Calculated properties

ferroelectric orthorhombic HfO₂, defect pair of substitutional N on the O site and interstitial H (N_O–Hᵢ), charge -1, spin 1/2, on the O site with 3 Hf at a mean 2.10 Å, about C1 symmetry, nucleus: O with 1 H at 2.00 Å and 4 Hf at 2.12 to 2.24 Å, 2.21 Å from the atom with the most spin by PBEsol on HSE06 geometries (remark: this charge is never the stable one; the electron may be partly the host's own) → isotropic hyperfine parameter a for ¹⁷O -7.54 MHz, uniaxial hyperfine constant b of the oxygen-17 nucleus (A∥ = a + 2b) -4.95 MHz, local spin population from Voronoi analysis 0.076 electrons
α-Al₂O₃, defect pair of substitutional Ga on the Al site and an O-site vacancy (GaAl–VO), charge -1, spin 1/2, about C1 symmetry, nucleus: O with 3 Al at 1.75 to 1.85 Å, 2.56 Å from the atom with the most spin by PBEsol on HSE06 geometries → isotropic hyperfine parameter a for ¹⁷O -93.5 MHz, uniaxial hyperfine constant b of the oxygen-17 nucleus (A∥ = a + 2b) -11.1 MHz, electric quadrupole interaction constant eQV_zz/h of O-17 2.86 MHz, local spin population from Voronoi analysis 0.082 electrons
monoclinic ZrO2 in P21/c, Sc on Zr's site next to a vacancy of O, charge 0, spin 1/2, on the O site with 3 Zr at a mean 2.09 Å, about C1 symmetry, nucleus: O with 4 Zr at 2.16 to 2.28 Å, 2.21 Å from the atom with the most spin by PBEsol on HSE06 geometries → isotropic hyperfine parameter a for ¹⁷O -5.13 MHz, uniaxial hyperfine constant b of the oxygen-17 nucleus (A∥ = a + 2b) -1.34 MHz, electric quadrupole interaction constant eQV_zz/h of O-17 -0.53 MHz, local spin population from Voronoi analysis 0.010 electrons